DFT results

We ran optB88-vdW//rev-vdW-DF2 on the reaction Zn(hfac)* → Zn* + hfac* on Cu(111) (hfac: hexafluoroacetylacetonate) (remark: the same calculation in rev-vdW-DF2 missed its lab check; only an estimate, as no saddle converged) and found that its activation barrier from the adsorbed reactant is 1.10 eV.
We ran r²SCAN+rVV10//rev-vdW-DF2 on Co(acac)3 adsorbed on Co/Si-terminated CoSi(100) precovered with 5.1 Cl per nm² (1.56 nm² cell, acac: acetylacetonate) (remark: the same calculation in rev-vdW-DF2 missed its lab check on clean surfaces; the slab's lower magnetic state isn't used) and found that its adsorption energy (negative if bound) is -0.73 eV.
When an O atom (bonded to 1 Ga and 3 Zn; 2.84 Å from the defect) at an O vacancy with one H 2.4 Å away (charge -1; as H on metal; the missing O was bonded to 1 Ga and 3 Zn; the metals nearest to the vacant site are Zn at 1.6 Å, Ga at 1.8 Å, Zn at 2.0 Å, Zn at 2.5 Å and Zn at 3.5 Å) in amorphous Ga-Zn oxide (Ga:Zn = 1:2) is calculated with LAK on r²SCAN geometries (remark: such values missed their lab check; a learned potential made the glass; metals trap two of the electrons, and in HSE06 such forms are almost never as stable as charge +1), the quadrupole coupling C_Q of ¹⁷O is 3.22 MHz.
We ran HISS on the near-interfacial B_Si defect with H incorporated in Si3N4-on-Si(001) (located in Si, interface 1 at a distance of 9.3 Å) (remark: one site in one model; not checked against measurements) and found that its binding energy (positive if bound) relative to a free H atom (charge -1 before and after) is 1.16 eV, its binding energy (positive if bound) relative to a free H atom (Fermi level at the VBM of Si) is 2.74 eV, its binding energy (positive if bound) relative to a free H atom (Fermi level at mid-gap of Si) is 2.04 eV and its binding energy (positive if bound) relative to a free H atom (Fermi level at the CBM of Si) is 1.34 eV.
We ran r²SCAN ΔSCF on r²SCAN+rVV10 geometries on a C atom (in CH3; bonded to 3 H, and to Ge of the surface) of reacted InMe3 (split into C2H6In (on O) and CH3 (on Ge)) on Ge(100)-(2×1) with every dimer capped by one OH and one H, the OH groups aligned on one side of the row (surface coverage 0.78 nm⁻²) (remark: not checked against measurements; other products may be lower) and found that its core-level C 1s binding-energy shift (relative to C bonded to 3 H and In in gaseous InMe3) is -0.51 eV, its initial-state part of the C 1s shift (relative to C bonded to 3 H and In in gaseous InMe3) is 1.28 eV and its final-state (screening) part of the C 1s shift (relative to C bonded to 3 H and In in gaseous InMe3) is -1.79 eV.
We ran r²SCAN with semicore states on an O atom (bonded to 3 In and 1 Zn at 2.11 to 2.26 Å) in amorphous In-Zn-O with In:Zn = 2:1 (quenched structure 7, no defects) (remark: such values missed their lab check; a learned potential made the glass) and found that its quadrupole coupling C_Q of ¹⁷O is 2.64 MHz.
When the etch step (*Si)3Si(CH3) + H2O(g) → (*Si)2Si(CH3)(OH) + *SiH (H2O breaking the Si-Si back bond) on H-terminated Si(111) (one H per surface Si atom) (in-plane cell area of 1.15 nm²) is calculated with RPBE//r²SCAN+rVV10 (remark: r2SCAN+rVV10 missed its lab check on barriers), the activation barrier (from the adsorbed state) is 2.40 eV, the transition-state energy (relative to the separated reactants) is 2.43 eV and the reverse barrier is 1.57 eV.
When an O atom (bonded to 1 In and 3 Zn; 3.04 Å from the defect) at an O vacancy holding one H (charge -1; as H on metal; the missing O was bonded to 2 In and 1 Zn; nearest metals Zn at 1.9 Å, In at 2.1 Å, In at 2.2 Å, Zn at 2.6 Å and Zn at 2.9 Å) in amorphous In-Zn-O with In:Zn = 1:3 is calculated with HSE06 on r²SCAN geometries (remark: such values missed their lab check; a learned potential made the glass; it may ionize in a larger cell; metals trap two of the electrons, and in HSE06 such forms are almost never as stable as charge +1), the quadrupole coupling C_Q of ¹⁷O is -2.23 MHz.
We ran rev-vdW-DF2 on the dissociation of cyclo[C(CHCO)CHCHCHCH]* into cyclo[C(CH)CHCHCHCH]* and CO* on Rh(100) and found that its C-C distance in the transition state (breaking bond) is 1.90 Å, its magnitude of the transition state's imaginary frequency (rigid slab) is 401 cm-1, its net Bader charge on the adsorbate in the transition state is -0.54 e and its zero-point correction to the forward barrier is -0.04 eV.
When interstitial As in β-Ga2O3 (C2/m) (charge +5, no free-carrier scattering, 1e20 defects/cm³, averaged over directions) is calculated with PBEsol (partly with r²SCAN force constants) + T-matrix and Boltzmann transport (remark: the same calculation in r2SCAN missed its lab check on dopants that give free carriers; the defect's scattering is probably a little low; probably a little high, from the phonon mesh), the reduction of the lattice thermal conductivity at 300 K is 39 % and the added thermal resistivity at 300 K is 38 m K/kW.
We ran r²SCAN on C at the coincidence heterointerface of Cu(111) on Si-terminated 3C-SiC(111) (lowest-energy site, one solute atom per 0.72 nm², 13:9 surface unit cell match, twist angle 13.9°, SiC strain -1.4% and -1.4%) (remark: an idealized interface, with no sites tried inside the SiC) and found that its shortest C-Si distance from the solute is 1.85 Å, its Bader charge of the C solute is -1.45 e, its Hirshfeld magnetic moment of the C solute is 0.00 μB and its Voronoi volume of the C solute is 8.8 Å³.
We ran optB88-vdW//rev-vdW-DF2 on the reaction CHCHCHCHCO* + O* → CCHCHCHCO* + OH* on Pt(111) (remark: not checked against measurements) and found that its reaction energy (each species adsorbed separately) is 0.01 eV.
We ran r²SCAN+rVV10 on HNMe2 adsorbed on fluorinated α-Al2O3(1-102), with 8.2 terminal F and 8.2 bridging F per nm² (adsorbed without dissociation, 0.82/nm²) (remark: the surface is metastable, as it has a lower form; a bond of the surface opens) and found that its deformation energy of the surface is 1.59 eV, its deformation energy of the adsorbate is 0.09 eV, its interaction energy of the deformed adsorbate and surface is -3.97 eV and its nonlocal dispersion term of the adsorption energy is -0.23 eV.
We ran r²SCAN+rVV10 on r²SCAN geometries on (111) cleavage through a layer of substitutional Zn on Ir sites in Ir (Fm-3m) (Γ_Zn = 3.91 nm⁻² (1 per 4 primitive 2D cells), cell charge q = 0, cleaved between atomic planes spaced by 2.22 Å) (remark: not checked against measurements) and found that its change in the rigid work of separation per Zn atom (from the pure crystal's) is -0.24 eV, its peak traction (in rigid separation, estimated at r2SCAN's peak opening) is 42.6 GPa and its relative change in the peak traction (from the pure crystal's, estimated at r2SCAN's peak opening) is -5.6 %.
When a metal with a share of the trapped electrons at interstitial H (charge -1; with two electrons trapped on metals) in low-density a-InGaZnO4 (ρ = 4.75 g/cm³) is calculated with r²SCAN ΔSCF (remark: not checked against measurements; a learned potential made the glass; some sites may ionize in a larger cell; some sites aren't minima in HSE06; some sites include a lasting rearrangement of the glass; most sites are probably less stable than at charge +1), the scatter (1σ) of the core-level Zn 2p binding-energy shift (over 8 sites where that is Zn) is 0.22 eV.
When the band of the rock of CH3 bonded to Si (the highest in wavenumber of 3 such; 3 modes per cell) at the reacting site before the step O-SiMe3* + BCl3 → O-BCl2* + SiMe3Cl (earlier: SiMe3(NMe2) binds at O-H and loses NMe2 as HNMe2) on α-cristobalite SiO2(101) with a single-silanol density of 4.9 nm⁻² (simulation cell of 1.6 nm²) is calculated with r²SCAN+rVV10 (remark: such values missed their lab check in r2SCAN+rVV10), the harmonic wavenumber (intensity-weighted mean) is 857 cm-1 and the harmonic wavenumber with D in place of H is 752 cm-1.
We ran PBEsol on a single Ag adatom on single-layer WSe2 with its in-plane lattice constant expanded by 1.5% in both directions (remark: the same calculation in r2SCAN+rVV10 missed its lab check on metal adatoms) and found that its adsorption energy from the free atom (negative if bound) is -0.706 eV.
We ran r²SCAN on a Zn atom (bonded to 5 O; 3.95 Å from the defect) at an O vacancy holding one H (charge -1; as H on metal; the missing O was bonded to 1 In, 1 Ga and 2 Zn; nearest metals Ga at 1.5 Å, Zn at 1.9 Å, In at 2.0 Å, Zn at 2.7 Å and Zn at 2.8 Å) in non-crystalline In–Ga–Zn oxide with [In]:[Ga]:[Zn] = 5:1:6 (remark: not checked against measurements; a learned potential made the glass; it may ionize in a larger cell; metals trap two of the electrons, and in HSE06 such forms are almost never as stable as charge +1; without the cell's charged background, about 0.2 eV higher per unit of positive charge; with the core hole its sign may differ) and found that its initial-state Zn 1s binding-energy shift (relative to its element's mean in the defect-free film) is 0.25 eV and its initial-state Zn 1s binding-energy shift (relative to the same atom without the defect) is -0.05 eV.
When SnAg3 (Pmmn) (D0a, cell axes b < c < a, (010) plane sheared toward [100], stress-free in all other components) is calculated with RPBE (remark: not checked against measurements), the engineering shear strain at the peak stress is 12.2 %.
When H2SO4-assisted hydrolysis of the Si–N bond in the silicon nitride cluster model Si(OH)3-NHSiH3 in aqueous solution (3 extra explicit H2O, [preassociated etchant] = 1 M, associative mechanism) is calculated with LC-ωPBE-D3(BJ)/SMD//B3LYP-D4 (remark: this method missed its lab check), the Gibbs energy of the reactant complex relative to the separated reactants (25 °C) is 5.0 kJ/mol.
We ran r²SCAN on a pair made of a vacancy on the O sublattice and a W dopant on a Hf site in monoclinic HfO2 (P2_1/c) (3-coordinate O site, mean O–Hf bond length 2.08 Å, spin-only moments 2 μB (charge 0) and 3 μB (charge -1), charge 0 in a higher-lying local minimum) (remark: such energies were too low in their lab check) and found that its vertical emission energy if radiative (electron capture at charge 0) is 0.13 eV and its vertical photoionization energy (electron release from charge -1) is 1.99 eV.
When a Zn atom (neighbours O at 2.01, 2.01 and 2.04 Å; H at 1.68 Å; nearest metal Zn at 2.79 Å; 1.68 Å from the defect) at an O vacancy holding one H (charge +1; as H on metal; the missing O was bonded to 2 In and 2 Zn; nearest metals Zn at 1.9 Å, In at 2.1 Å, Zn at 2.6 Å, In at 3.0 Å and In at 3.6 Å) in amorphous In-Zn oxide (In:Zn = 1:1) is calculated with LAK on r²SCAN geometries (remark: such values missed their lab check; a learned potential made the glass), the quadrupole coupling C_Q of ⁶⁷Zn is -11.9 MHz and the field-gradient asymmetry η is 0.61.
We ran LAK on r²SCAN geometries on an O atom (bonded to 3 Ga; 3.52 Å from the defect) at an O vacancy holding one H (charge -1; as H on metal; the missing O was bonded to 2 Ga and 2 Zn; nearest metals Zn at 1.6 Å, Ga at 1.8 Å, Ga at 2.1 Å, Zn at 2.2 Å and Ga at 3.2 Å) in amorphous Ga-Zn-O with Ga:Zn = 5:1 (remark: such values missed their lab check; a learned potential made the glass; metals trap two of the electrons) and found that its quadrupole coupling C_Q of ¹⁷O is 5.29 MHz.
When SiH2I2* → SiHI2* + H*, Ni/Si-terminated NiSi(111), 1.9 Me-amd nm⁻² precoverage (1.54 nm² cell, Me-amd: N,N'-dimethylacetamidinate) is calculated with harmonic transition-state theory on r²SCAN+rVV10//rev-vdW-DF2 (remark: the same calculation in rev-vdW-DF2 missed its lab check on clean surfaces' barriers; the layer rearranges into a higher form than its reference, and a lower one may exist; the search may have missed a lower arrangement of the layer; getting through the layer probably has a higher barrier; only an estimate, as no saddle converged), the log10 of the backward rate constant in s⁻¹ (300 °C, per site at unit coverages) is 0.5 and the log10 of the reaction probability per collision from the gas (300 °C, if the layer doesn't block it) is 0.0.